Calculated properties

According to HSE06 on r²SCAN geometries, an O atom (bonded to 1 In, 1 Ga and 2 Zn; 3.20 Å from the defect) at interstitial H (charge +1; as a hydroxyl; nearest metals Ga at 2.2 Å, Zn at 2.3 Å, Zn at 2.4 Å, In at 3.1 Å and Ga at 3.1 Å) in low-density non-crystalline InGaZnO4 (mass density 4.75 g/cm³) (remark: such values missed their lab check; a learned potential made the glass; includes a lasting rearrangement of the glass) has a quadrupole coupling C_Q of ¹⁷O of -2.89 MHz.
At the DLPNO-CCSD(T)/CBS//B3LYP-D4 plus ωB97M-V/SMD solvation level, the aqueous cleavage of the Si-C bond of SiF3-CH3 (a cluster model of a low-k organosilicate) by acid hydrolysis with H3O⁺ (1 further explicit water, etchant at 1 mol/L, associative path) (remark: this method missed its lab check; a structure keeps a stray imaginary mode; with so few waters the separated reactants lie too high, so the etchant seems too reactive) shows a Gibbs energy of the product complex relative to the separated reactants (25 °C) of -15.3 kJ/mol.
According to HSE06, the Re_{In} defect in ZB indium arsenide (chemical potentials referenced to the elemental phases) (remark: a hybrid suits this metal reservoir poorly; not checked against measurements) has a formation energy with Fermi level in mid gap of 2.92 eV, a most stable charge with Fermi level in mid gap of 1 e, a formation energy with Fermi level at valence band top (charge +2) of 2.64 eV, a formation energy with Fermi level at valence band top (charge +1) of 2.71 eV and a formation energy with Fermi level at valence band top (charge 0) of 3.08 eV.
At the transition-state theory on rev-vdW-DF2//r²SCAN+rVV10 level, the reaction SiH4 → SiH3* + H* (dissociative adsorption) on pristine TiN(100) surface (in-plane supercell area 1.16 nm²) (remark: r2SCAN+rVV10 missed its lab check on barriers; its electronic state is in doubt) shows a log10 of the rate constant of crossing the barrier in s⁻¹ (from the adsorbed state, 300 °C) of 7.6 and a log10 of the rate constant of crossing the barrier in s⁻¹ (from the adsorbed state, 400 °C) of 8.5.
According to dielectric-dependent range-separated hybrid r²SCAN, Ti interstitial inside the layer of free-standing monolayer 2H-MoS2 (remark: the same atoms are lower as another defect; such values missed their lab check) has a transition level above valence band (+1/0) of 0.81 eV, a transition level below conduction band (+1/0) of 1.95 eV, a transition level relative to the vacuum level (+1/0) of -5.85 eV, a transition level above valence band (0/-1) of 1.99 eV, a transition level below conduction band (0/-1) of 0.77 eV and a transition level relative to the vacuum level (0/-1) of -4.67 eV.
According to HSE06, Ni5LaP3 (space group Cmcm, orthorhombic) (r²SCAN meta-GGA geometry, axes labelled b, c, a from longest to shortest) has a product ρλ of resistivity and mean free path (constant mean free path, along a) of 14.9 ×10⁻¹⁶ Ω m², a product ρλ of resistivity and mean free path (constant mean free path, along b) of 20.2 ×10⁻¹⁶ Ω m², a product ρλ of resistivity and mean free path (constant mean free path, along c) of 20.5 ×10⁻¹⁶ Ω m² and a product ρλ of resistivity and mean free path (constant mean free path, from the conductivity's mean over directions) of 18.1 ×10⁻¹⁶ Ω m².
At the scalar-relativistic PBE0 level, an isolated pair of neutral Tc and Au atoms (lowest electronic state found, head-on collision, by centre-of-mass energy) (remark: not checked against measurements) shows a distance of closest approach (at 1 eV) of 1.982 Å, a distance of closest approach (at 3 eV) of 1.889 Å, a distance of closest approach (at 10 eV) of 1.703 Å, a distance of closest approach (at 30 eV) of 1.474 Å, a distance of closest approach (at 100 eV) of 1.203 Å and a distance of closest approach (at 300 eV) of 0.970 Å.
According to harmonic transition-state theory on r²SCAN+rVV10//rev-vdW-DF2, SiOH(a) → OH(a) + Si(a) on the Mo(321) facet (remark: the same calculation in rev-vdW-DF2 missed its lab check on barriers) has a log10 of the forward rate constant in s⁻¹ (200 °C) of 11.1, a log10 of the forward rate constant in s⁻¹ (300 °C) of 11.4, a log10 of the forward rate constant in s⁻¹ (400 °C) of 11.6 and a log10 of the backward rate constant in s⁻¹ (300 °C, per site at unit coverages) of 2.2.
At the transition-state theory on HSE06-D3(BJ)//r²SCAN+rVV10 level, the reaction C2F3O2* + H2 → CF3COOH + H* at a full inhibitor layer of CF3COOH (bound by CF3COOH + OH* → C2O2F3* + H2O; 3.6 per nm²) on amorphous Al2O3 with 7.2 OH per 100 Å² of surface (1.11 nm² slab cell, gas phase at 10 Pa) (remark: r2SCAN+rVV10 missed its lab check on layers' densities and losses; one patch of a glass that a learned potential made; the loss may only thin the layer; the slab has a lower form) shows a log10 of the net rate per site in s⁻¹, ignoring competing reactions (150 °C) of -19.9, a log10 of the net rate per site in s⁻¹, ignoring competing reactions (250 °C) of -15.6, a log10 of the net rate per site in s⁻¹, ignoring competing reactions (350 °C) of -12.7 and a log10 of the net rate per site in s⁻¹, ignoring competing reactions (450 °C) of -10.5.
At the r²SCAN+rVV10 level, the band of the Mo-C stretch of C bonded to Mo and O (the lower in wavenumber of 2 such; one mode per cell) at the reacting site after the step Mo(CO)6 → Mo(CO)5* + CO on OH-terminated α-cristobalite SiO2(101) with 4.9 single Si-OH groups per nm² (1.6 nm² per periodic cell) (remark: the product may have lower forms) shows a mean length of the stretching bonds of 2.037 Å, a Cartesian force constant between the bond's two atoms (along the bond) of 4.7 eV/Å² and a share of the named motion in the band of 67 %.
According to ωB97M-V//ωB97X-D3(BJ), the gas-phase silylation SiH3N(CH3)2 + SiH2Cl2 → SiH3SiHCl2 + HN(CH3)2 (remark: not checked against measurements) has a reaction enthalpy at 298 K of 53.4 kJ/mol, a Gibbs energy of reaction at 100 °C and 1 bar of 49.8 kJ/mol, a Gibbs energy of reaction at 200 °C and 1 bar of 48.9 kJ/mol, a Gibbs energy of reaction at 300 °C and 1 bar of 48.1 kJ/mol and a Gibbs energy of reaction at 400 °C and 1 bar of 47.2 kJ/mol.
According to r2SCAN, Zn at the Σ11 (113)[1-10] symmetric tilt grain boundary in fcc Rh (most stable site, one solute atom per 0.84 nm²) has a shortest Zn-Rh distance from the solute of 2.52 Å, a Bader charge of the Zn solute of 0.50 e and a Voronoi volume of the Zn solute of 14.1 Å³.